Simulation summary

crystal	symmetry	system	functional	remark	result
trigonal Rh₂LaP₂	P3₂21, trigonal	neutral P self-interstitial (Pᵢ), 30 atoms/cell	r2SCAN	-	density of states within about 0.4 eV of the Fermi level 0.447 states/eV per atom
tetragonal magnesium aluminate	I4₁/amd, tetragonal	H replacing O (H(O)), substitution level 1/16	r2SCAN	doubtful: the result may have an error that comes from the set-up or the analysis	mean distance from the doped site to its 4 nearest neighbours 1.951 Å
tetragonal Zn₁₁Eu	I4₁/amd, tetragonal	-	PBEsol	-	density of states within about 0.4 eV of the Fermi level 0.645 states/eV per atom; spin polarisation near the Fermi level 70.47 %; shear modulus (Hill average) 58.95 GPa; Young's modulus (Hill average) 144.7 GPa; elastic constant C11 168.4 GPa; elastic constant C12 48.73 GPa
tetragonal NiRh	I4₁/amd, tetragonal	(100) facet, film thickness 5.4 Å	PBEsol	-	work function 5.07 eV
monoclinic Al₂Ga₆N₅P₃	Cm, monoclinic	-	r2SCAN	-	lattice constant a 12.77 Å; lattice constant b 3.411 Å; lattice constant c 11.79 Å
trigonal MnTiTe₄	P3̄m1, trigonal	neutral antisite Ti on the Te sublattice (Ti(Te)) (next to 3 Mn), 24 atoms/cell	PBEsol+DMFT	-	largest lasting moment of a d shell in the paramagnet 3.241 μB; largest instantaneous moment of a d shell 3.437 μB
orthorhombic Cs₄N₆BrCl	Cmmm, orthorhombic	-	PET-MAD-S 1.6 (machine-learned potential)	-	volume 27.0 Å³/atom
LaAgMo2O8	I-4	W substituting for Mo (site 1 of 2), 10% W	PBEsol	-	calculated widest gap near the Fermi level 2.418 eV; calculated gap between filled and empty levels 2.418 eV
orthorhombic Cu₅Pd₆Ge	Cmmm, orthorhombic	(010) facet, film thickness 18.9 Å	r2SCAN	-	mean distance to the nearest neighbour 2.550 Å; distance between the film's outermost nuclei 17.18 Å; shortest distance between two atoms 2.495 Å
VK₂Br₆	-	(111) surface slab, around 12 Å in thickness, indices relative to the ordered structure's axes	PBEsol	-	lattice constant a 7.185 Å; mean distance to the nearest neighbour 2.683 Å; height between the outermost atoms 8.763 Å
Ta3Pt	Pm-3n	-	BEEF-vdW	-	volume 17.6 Å³/atom
4H-niobium diselenide	-	Zr replacing Nb (Zr(Nb)) (site 3 of 3), substitution level 1/12	r2SCAN	doubtful: it includes the strain energy of another functional's geometry	substitution energy -0.87 eV